Q: What does DD-PBE0 on HSE06 geometries give for the Hf self-interstitial (Hf_{i}) in monoclinic hafnium(IV) oxide [P21/c, monoclinic] (charge +3, spin 1/2, about C1 symmetry, nucleus: Hf with 7 O at 2.00 to 2.24 Å, 2.92 Å from the atom with the most spin) (remark: hardly checked against measurements for such a metal; the orbital term is left out, and may be large; the isotropic part lacks core polarization)?
A: The isotropic ¹⁷⁷Hf hyperfine coupling a is -4.52 MHz and the axial ¹⁷⁷Hf hyperfine coupling b (A∥ = a + 2b) is 1.28 MHz.